Calculated properties

When the initial uptake of MoCl5 after the inhibitor butylphosphonic acid (100 Pa; a full layer wherever it stays) on TiN(111) with a full O layer on the sites of the next N layer and one third of the O terminated by H, versus amorphous SiO<sub>2</sub> (4.1 OH/nm²) (precursor at 10 Pa) is calculated with transition-state theory on optB88-vdW//r²SCAN+rVV10 (no better than guessing on published processes) (remark: r2SCAN+rVV10 missed its lab check on sticking probabilities; first steps on ideal surfaces, not a film's selectivity; one patch of a glass that a learned potential made; the slab has a lower form; this approach missed its lab check on selectivity; uptake on SiO2 is rough; uptake on oxidised TiN is rough), the decimal log of the ratio of uptake rates on oxidized TiN and on SiO<sub>2</sub> at 250 °C is 2.4, the decimal log of the ratio of uptake rates on oxidized TiN and on SiO<sub>2</sub> at 400 °C is 2.8 and the decimal log of the ratio of uptake rates on oxidized TiN and on SiO<sub>2</sub> at 550 °C is 3.1.

We ran ωB97M-V//ωB97X-D3(BJ) on the gas-phase ion-pair formation e⁻ + N2O → NO⁻ + N⁺ + e⁻ (parent molecule: nitrous oxide) (remark: not checked against measurements) and found that its thermodynamic threshold energy at 0 K is 19.29 eV.

We ran r2SCAN on the hydrogen-chlorine pair (H<sub>i</sub>–Cl<sub>O</sub>) in sapphire (Al<sub>2</sub>O<sub>3</sub>) (charge +2, C1 symmetry, local vibrational mode: the 3rd highest of 3, a bend or wag of H across its bond to O) and found that its harmonic isotopic shift on replacing ¹⁶O with ¹⁸O at a site 0.99 Å from the defect's H is -3.4 cm^-1.

We ran LC-ωPBE-D3(BJ)/SMD//B3LYP-D4 on the wet-etch step in which HF and H<sub>3</sub>O⁺ in water jointly break the Ga-N bond of the GaN cluster model Ga(OH)<sub>2</sub>(H<sub>2</sub>O)-NHGa(OH)<sub>2</sub>(H<sub>2</sub>O) (3 further explicit waters, etchant at 1 mol/L, its parts already together, a path on which the metal first binds the new group) (remark: this method missed its lab check; includes the metal's uptake of water; the metal may hold too few waters; forms with a further bridge, which can be much lower, were left out) and found that its free energy of the pre-reaction complex with respect to the isolated reactants at 25 °C is -36.2 kJ mol⁻¹, its activation free energy from the separated reactants to the first transition state (Ga–F bond formation) at 25 °C is -7.8 kJ mol⁻¹, its G<sub>rel</sub> of the intermediate after coordination of a new non-water ligand to the metal and before bond cleavage (25 °C, reference: separated reactants) is -54.0 kJ mol⁻¹, its Gibbs energy at 25 °C of the second transition state, where the gallium–nitrogen bond breaks, referenced to infinitely separated reactants is 22.6 kJ mol⁻¹ and its G<sub>rel</sub> of the product complex (25 °C, reference: infinitely separated reactants) is -71.5 kJ mol⁻¹.

We ran r²SCAN+rVV10//rev-vdW-DF2 on atomic C overlayer on the Co-Si co-terminated (110) face of CoSi<sub>2</sub> (1.21 nm² cell) (remark: not checked against measurements; the surface itself rearranges; may be far too high, as forms that rebuild the surface were set aside) and found that its ΔE<sub>f</sub> per adsorbate at 7.4 nm^-2 vs. CH<sub>4</sub>(g) and H<sub>2</sub>(g), mean is 2.62 eV and its ΔE<sub>f</sub> per adsorbate at 8.2 nm^-2 vs. CH<sub>4</sub>(g) and H<sub>2</sub>(g), mean is 2.64 eV.

We ran transition-state theory on ωB97M(2)//PBE0-D3(BJ) on the gas-phase reaction Al(NEtMe)3 + H2S → Al(NEtMe)2(SH) + HNEtMe (remark: not checked against measurements; the reactants first form a complex; the barrier from the reactants' complex may be much higher) and found that its base-10 logarithm of the per-molecule reaction rate in s⁻¹ at 200 °C and p(co-reactant) = 100 Pa is 2.7, its base-10 logarithm of the per-molecule reaction rate in s⁻¹ at 300 °C and p(co-reactant) = 100 Pa is 2.6 and its base-10 logarithm of the per-molecule reaction rate in s⁻¹ at 400 °C and p(co-reactant) = 100 Pa is 2.5.

We ran PBEsol on a 6-atom Sb nanocluster on the CH<sub>3</sub>-capped Si(111) surface, one CH<sub>3</sub> per top Si atom (lowest form found, unreacted with the surface) (remark: the same calculation in r2SCAN+rVV10 missed its lab check) and found that its cluster binding energy per atom vs. separated adatoms on the surface (positive = bound) is 2.56 eV, its adatom detachment energy (one atom, final state an isolated adatom) is 3.17 eV, its E<sub>b</sub>/n relative to isolated gas-phase atoms (positive = bound) is 2.61 eV, its energy cost of dividing into two surface-bound clusters with 4 and 2 atoms is 1.48 eV and its energy cost of dividing into two surface-bound clusters with 3 and 3 atoms is 3.16 eV.

We ran PBEsol on wurtzite AlN:Si with 6.25% cation-site substitution and 2.08% of cation sites vacant for charge compensation ((0001) film at -3% biaxial strain, one quasi-random Al44Si3N48 cell) (remark: the same calculation in HSE06 missed its lab check) and found that its theoretical band gap (counting any defect levels) is 2.71 eV.